Sr2P2O7 [C2/m], (110) surface, 11.4 Å film / r2SCAN+D3(BJ)-ATM / conduction band minimum below the vacuum level 0.80 eV
(100) PbBiO2F surface [P21/m], t_film = 12.3 Å / rVV10 / conduction band minimum below the vacuum level 2.89 eV
LaFAt2 [R3m], nanosheet, number of layers: 3 / r2SCAN+D3(BJ) (remark: doubtful: the result may have an error that comes from the set-up or the analysis) / conduction band minimum below the vacuum level 3.52 eV
(100) ordered Hf0.5Zr0.5AsS surface [Imm2], t_film = 3.6 Å / r2SCAN / conduction band minimum below the vacuum level 3.86 eV
La2OSe2 [Cmc21], (110) surface, 4.0 Å film / HISS / conduction band minimum below the vacuum level 2.34 eV
(010) KTlO surface [C2/m], t_film = 5.4 Å / HSE06 / conduction band minimum below the vacuum level 2.05 eV
(100) K2HOCl surface [P21/m], t_film = 12.1 Å / r2SCAN+D3(BJ) / conduction band minimum below the vacuum level 0.50 eV
SbSeCl [P21/m], nanosheet, number of layers: 2 / PBEsol+D3(BJ) / conduction band minimum below the vacuum level 5.06 eV
(010) ordered Ga0.2Al0.8P0.8As0.2 surface [Cm], t_film = 7.8 Å / PBEsol / conduction band minimum below the vacuum level 4.41 eV
(001) In2O3 surface [C2/m], t_film = 6.6 Å / r2SCAN / conduction band minimum below the vacuum level 5.45 eV [measured: In2O3 (Ia-3): electron affinity = 4.5 eV]
ordered InSe0.5S0.5 [P63mc], nanosheet, number of layers: 4 / PBEsol+D3(BJ) / conduction band minimum below the vacuum level 4.74 eV
(001) Ra2GeO4 surface [I4/mmm], t_film = 13.3 Å / r2SCAN-L / conduction band minimum below the vacuum level 0.69 eV